Simulation summary

With OFR2, we obtain for TiAu2 (space group I4/mmm) a net spin moment of the cell of 4.36 μB and a largest spin moment on one atom of 0.392 μB.
Calculations on SrMgZnGe2 (space group F222) with OFR2 yield a density of states within about 0.4 eV of the Fermi level of 0.306 states/eV per atom.